Calculated properties

* Cs2Y7CBr18 (space group R-3, no. 148): r2SCAN mean field temperature 96 K, Curie Weiss temperature 93 K, magnon bandwidth 405 meV